{"formula": "α-iron(III) oxide", "sg": "R-3c, rhombohedral", "case": "start: r²SCAN", "xc": "DFT (r²SCAN)", "band gap of the r2SCAN run from which G0W0 starts [eV]": 1.55}
{"formula": "Ac2CoInO6", "sg": "C2/m, monoclinic", "xc": "r²SCAN+U", "bulk modulus [GPa]": 171}
{"formula": "BiRe2O6", "sg": "C2/c", "xc": "r2SCAN", "net magnetic moment [μB per atom]": 0.00}
{"formula": "LiMn2SbTe", "sg": "P4mm, tetragonal", "xc": "r2SCAN", "density [g/cm³]": 4.76, "energy above competing phases [meV/atom]": 42, "cohesive energy [eV/atom]": 3.10}
{"formula": "Ca5Ge3", "sg": "I4/mcm", "xc": "r2SCAN", "net magnetic moment [μB per atom]": 0.00}
{"formula": "SrCo2AsN", "sg": "Cmcm", "xc": "r2SCAN", "density [g/cm³]": 6.61, "energy above competing phases [meV/atom]": 36, "cohesive energy [eV/atom]": 4.28, "states at Fermi level [per eV per atom]": 0.50}
{"formula": "LaY2Ir9", "sg": "R-3m", "xc": "r2SCAN", "density [g/cm³]": 15.88, "cohesive energy [eV/atom]": 6.99, "states at Fermi level [per eV per atom]": 0.97}
{"formula": "GdO(OH) (gadolinium oxyhydroxide)", "sg": "P21/m, monoclinic", "xc": "r2SCAN", "largest atomic moment [μB]": 6.86, "magnetisation [T]": 0.00, "lead of parallel spins over the best other order [meV per magnetic atom]": -5}
{"formula": "InBr3", "sg": "C2/m", "xc": "PBE", "net magnetic moment [μB per atom]": 0.00}
{"formula": "K2Mg2W2O9", "sg": "P321", "xc": "r²SCAN+rVV10", "formation energy [eV per atom]": -2.57}
{"formula": "MoSeS (molybdenum sulfide selenide)", "sg": "R-3m, rhombohedral", "xc": "r²SCAN+D4", "volume [Å³ per atom]": 19.5}
{"formula": "NaAgHfF6", "sg": "P-6, hexagonal", "xc": "r2SCAN", "formation energy [eV per atom]": -3.20}
{"formula": "Rb2LiInF6", "sg": "Fm-3m, cubic", "xc": "DD-r²SCANH with spin-orbit coupling", "calculated band gap [eV]": 11.30}
{"formula": "double perovskite Ca2FeOsO6", "xc": "r2SCAN", "formation energy [eV per atom]": -2.20}
{"formula": "ilmenite NiMnO3", "sg": "R-3", "xc": "PBE+U", "volume [Å³ per atom]": 10.0}
{"formula": "NaH2BS3O12", "sg": "C2, monoclinic", "xc": "r²SCAN+rVV10", "volume [Å³ per atom]": 14.2}
{"formula": "KCuF6", "sg": "R-3, rhombohedral", "xc": "r2SCAN", "net magnetic moment [μB per atom]": 0.00}
{"formula": "Mn2F5", "sg": "C2/m", "xc": "r²SCAN+U", "largest atomic moment [μB]": 4.13, "magnetisation [T]": 0.00, "lead of parallel spins over the best other order [meV per magnetic atom]": -3.2}
{"formula": "γ-cesium lead chloride", "xc": "r²SCAN+rVV10", "net magnetic moment [μB per atom]": 0.00}
{"formula": "CaNiTc2O6", "sg": "R3, rhombohedral", "xc": "r²SCAN+U", "formation energy [eV per atom]": -1.97}
{"formula": "Tl2Ag2HfSe4", "sg": "C222, orthorhombic", "xc": "HSE06", "calculated band gap [eV]": 2.03}
{"formula": "Ti2Pd2In", "sg": "P42/mnm", "xc": "r2SCAN", "formation energy [eV per atom]": -0.54}
{"formula": "RbAlTeS", "sg": "Cc, monoclinic", "xc": "HSEsol", "volume [Å³ per atom]": 33.1}
{"formula": "IrTeBr", "sg": "P3m1, trigonal", "xc": "r²SCAN+rVV10", "formation energy [eV per atom]": -0.31}